First-principles data

formula & symmetry & case & functional & remark & result \\
\hline
isolated Te⁰–Pb⁰ atom pair & - & lowest electronic state found, relative to the separate atoms & scalar-relativistic CCSD(T) & not checked against measurements & interaction energy at a separation of 1 Å 376.9 eV; interaction energy at a separation of 1.1 Å 240.6 eV \\
lone lithium atom on a free-standing one-layer 1T-PtSe2 membrane with one missing Se atom in the top face & - & where it lands from below & r2SCAN+rVV10 & - & QTAIM charge of Li 0.90 e; Hirshfeld magnetic moment of Li 0.01 Bohr magnetons; total magnetic moment 1 Bohr magnetons; closest Li–Se distance 2.54 angstrom; closest Li–Pt distance 2.63 angstrom \\
amorphous Ga-Zn-O with Ga:Zn = 2:1 & - & O atom (bonded to 1 Ga and 2 Zn; 3.73 Å from the defect) at interstitial H (charge +1; as a hydroxyl; nearest metals Zn at 2.3 Å, Ga at 2.4 Å, Zn at 2.6 Å, Zn at 2.8 Å and Ga at 3.1 Å) & r2SCAN & such values missed their lab check; a learned potential made the glass & nuclear quadrupole coupling constant C_Q of ¹⁷O 5.10 MHz; quadrupole asymmetry parameter η 0.64 \\
isolated Mo⁰–Bi⁰ atom pair & - & lowest electronic state found, relative to the separate atoms & scalar-relativistic r2SCAN & not checked against measurements; lacks spin-orbit coupling, which matters here & interaction energy at a separation of 1.2 Å 134.4 eV; interaction energy at a separation of 1.3 Å 91.04 eV; interaction energy at a separation of 1.4 Å 62.13 eV; interaction energy at a separation of 1.5 Å 42.04 eV; interaction energy at a separation of 1.6 Å 28.12 eV; interaction energy at a separation of 1.8 Å 11.22 eV \\
reaction MoCp2* → Mo(cyclo[CCHCHCHCH])(Cp)* + H* on Si-terminated tetragonal MoSi2(112) & - & - & rev-vdW-DF2 & this method puts whole depositions too far uphill & ΔrE for separately adsorbed species -0.98 eV \\
the reaction SiI3CH3* → CH3* + SiI3* on Cu(111) & - & - & RPBE//rev-vdW-DF2 & the path may rise further; only an estimate, as no saddle converged; further bonds break past the saddle; the top lies below the separated reactants or products & saddle-point energy with respect to the gaseous reactant 0.62 eV \\
4H-SiC(11-20):H & - & reaction SiH3(g) + H* → SiH4(g) (abstraction by a radical) at a surface Si atom, 1.07 nm² cell & ωB97M-V//r2SCAN+rVV10 & r2SCAN+rVV10 missed its lab check on barriers; a barrierless path may exist & transition-state energy relative to the adsorbed state 0.34 eV; relative energy of the transition state (zero = separated reactants) 0.14 eV; ΔE‡_rev (adsorbed products) 0.38 eV; energetic span of the reaction path, desorption included (largest rise from any state to a later one) 0.34 eV \\
diamond cubic Si & Fd-3m & N-H pair (N_{i}–H_{i}), charge 0, C1 symmetry & RPBE at r2SCAN's lattice & the structure may be metastable in r2SCAN & N-H bond distance at the defect in the 64-site cell with one k-point 1.024 angstrom \\
polar orthorhombic (Pca21) ZrO2 with Sc on 6.25% of the cation sites and Nb on 6.25% of the cation sites & - & stress-free, one quasi-random Zr28Sc2Nb2O64 cell & PBEsol & not checked against measurements & Hill bulk modulus, BH 202 GPa; Hill-averaged shear modulus 102 GPa \\
gaseous Ru(allyl)Br & - & name: (allyl)bromoruthenium & PBE0-D3(BJ)//ωB97X-D3(BJ) & not checked against measurements; a ground state's spin is unsure & adiabatic ionisation energy 7.78 eV \\
amorphous HfO2 film with TiN(001) top and bottom electrodes and 5.2 × 10¹⁴ cm⁻² of extra oxygen & - & O atom (bonded to 1 Ti at 1.87 Å and 2 Hf at 2.18 to 2.20 Å; 2.8 Å from the defect's centre; 2.1 Å into the amorphous HfO2 from the electrode's outer plane) at Cl on N's site (in the electrode's outer plane) in a stack & r2SCAN ΔSCF & atoms' shifts narrowly missed their lab check; one small model of the interface; the stack has a lower, rebuilt form; includes a wider rearrangement of the stack; atoms move off their sites & change in the same atom's O 1s binding energy on introducing the defect 0.51 eV \\
amorphous HfO2 with 6.7 OH per nm² & - & surface Hf atom (bonded to 6 O, and to O of the adsorbate; 3.0 Å below the adsorbate-free surface's top heavy atom) beside the adsorbed product of the step O-H* + MoO2Cl2 → O-MoO2Cl* + HCl, coverage 0.84 per nm² & r2SCAN ΔSCF on r2SCAN+rVV10 geometries & its lab check passed, but had no case like this; one small patch, and a learned potential made the glass; the product may have lower forms; less sure for a transition metal in a compound & Hf 4f7/2 binding energy shift relative to the substrate peak 0.49 eV; Hf 4f7/2 initial-state shift vs. the substrate line 0.43 eV; relaxation contribution to the Hf 4f7/2 chemical shift with respect to the substrate peak 0.06 eV \\
the gas-phase ion-pair formation e⁻ + BMe(OMe)2 → B(OMe)2⁺ + CH3⁻ + e⁻ & - & - & CCSD(T)//ωB97X-D3(BJ) & not checked against measurements & thermochemical reaction threshold ΔE(0 K) 10.49 eV \\
the reaction H2O* + O* → 2 OH* on Sc/Si-terminated ScSi(010) (axes c < a < b) & - & - & rev-vdW-DF2 & this method missed its lab check; the program warned about an electronic state; a lower minimum lies just before the saddle; the top lies below the separated reactants or products & reaction barrier referenced to the separately adsorbed reactants -0.23 eV \\
alpha-quartz SiO2 & - & Os replacing Si (Os_{Si}), charge +1, spin 1/2, about C2 symmetry & r2SCAN on HSE06 geometries & - & total spin population on the O atoms 0.37 electrons; total spin population on the Os atoms 0.61 electrons; total spin population on the Si atoms 0.02 electrons \\
an adlayer of TiCp on N/Ti-terminated TiN(100) & - & 1.34 nm² cell & optB88-vdW//rev-vdW-DF2 & not checked against measurements; at best metastable in rev-vdW-DF2 & ΔEf per adsorbate at 3.0 nm^-2 vs. Ti(s), CH4(g), H2(g), mean 4.29 eV; ΔEf per adsorbate at 4.5 nm^-2 vs. Ti(s), CH4(g), H2(g), mean 4.55 eV \\